Crystal  Symmetry  Case  Theory  ΔE_f [eV atom⁻¹]
Ti4Ru3Cu3  P4/mmm  NSP calculation  r²SCAN  -0.5